Calculations on the Σ67 (337)[1-10] symmetric tilt grain boundary in diamond-cubic C with HSE06 (remark: from thin grains and few k-points, so it can be tenths of an eV off; a lower structure may exist) yield a calculated electronic band gap of 5.31 eV, a highest occupied level relative to the bulk valence band maximum of -0.31 eV and a lowest empty level relative to the bulk CBM of -0.35 eV.
Calculations on an ordered alloy with Ga on 1 of 2 Al sites in AlN (P63mc) (wurtzite structure, neutral AlGaN2 cell of symmetry P3m1, Ga fills whole (0001) planes, in shear on (10-10) along [-12-10], other stresses relaxed) with r²SCAN (remark: on a k-mesh that may miss the band edges) yield a calculated bandgap Eg under 0% shear deformation (lowest empty minus highest filled level, zero when the guest atom adds free electrons or holes) of 3.38 eV, a calculated bandgap Eg under 1.4% shear deformation (lowest empty minus highest filled level, zero when the guest atom adds free electrons or holes) of 3.33 eV, a calculated bandgap Eg under 3.5% shear deformation (lowest empty minus highest filled level, zero when the guest atom adds free electrons or holes) of 3.26 eV, a calculated bandgap Eg under 7% shear deformation (lowest empty minus highest filled level, zero when the guest atom adds free electrons or holes) of 3.12 eV, a calculated bandgap Eg under 10.5% shear deformation (lowest empty minus highest filled level, zero when the guest atom adds free electrons or holes) of 2.97 eV and a calculated bandgap Eg under 14% shear deformation (lowest empty minus highest filled level, zero when the guest atom adds free electrons or holes) of 2.83 eV.
With GGA-PBEsol, we obtain for the Σ3 (55-7)/(-1-13)[1-10] asymmetric tilt grain boundary in diamond-cubic Si (remark: from thin grains and few k-points, so it can be tenths of an eV off; a lower structure may exist; the boundary was relaxed in a higher electronic state) a calculated electronic band gap of 0.34 eV.
With r²SCAN, we obtain for rhombohedral Al₂O₃ (No. 167) (corundum structure, uniaxial tension along [0001], all other stress components relaxed) (remark: past the first instability in r2SCAN; on a coarse k-mesh that may miss the band edges) a band-gap energy at the highest point of the r2SCAN stress–strain curve of 3.77 eV.
Calculations on hexagonal GaN (No. 186) (wurtzite phase, (101̄0) biaxial tension, equal in-plane strains, zero stress normal to the plane) with HSE06 on r2SCAN geometries (remark: past the first instability in r2SCAN; on a coarse k-mesh that may miss the band edges) yield a band-gap energy at the highest point of the r2SCAN stress–strain curve of 0.73 eV.
With HSE06, we obtain for the symmetric Σ17 (223) tilt boundary about [11̄0] in diamond-structured Ge (remark: from thin grains and few k-points, so it can be tenths of an eV off; a lower structure may exist; may depend on the cell's size) a calculated electronic band gap of 0.79 eV, a highest occupied level relative to the bulk valence band maximum of -0.22 eV and a lowest empty level relative to the bulk CBM of -0.14 eV.